{"formula": "TiCl4 adsorbed on zinc-blende ZnS(110), with one H2S for each top Zn, a third of them split into SH and H", "case": "coverage 0.82 per nm², intact", "xc": "r²SCAN+rVV10", "shortest bond from adsorbate Ti to surface S [Å]": 2.55, "shortest hydrogen bond (S-H···Cl, from the surface's H to the acceptor) [Å]": 2.43, "largest change in Ti-Cl bond length on adsorption [Å]": 0.094}